At the B3LYP-D4/C-PCM with 12 explicit outer waters level, [Hf(OH)(H<sub>2</sub>O)<sub>7</sub>]³⁺(aq) (dodecahedral, singlet) shows a mean hafnium–oxygen distance for coordinated OH⁻ of 2.049 angstrom, a mean hafnium–oxygen distance for inner-sphere water ligands of 2.265 angstrom, an avg. no. of H-bonds donated to outer H₂O of 13.5 and a mean number of HOH···solute hydrogen bonds from the outer waters of 2.5.